Formula, Symmetry, Method, Density of states within about 0.2 eV of the Fermi level [states/eV per atom]
PtCr3, "P6_3/mmc, No. 194", AM05, 1.052